compound; symmetry; method; B0 [GPa]
B2NiPd; Pmn21, #31; PET-OMat-S (machine-learned potential); 217
In3Al2As2Bi3; Imm2; LDA; 49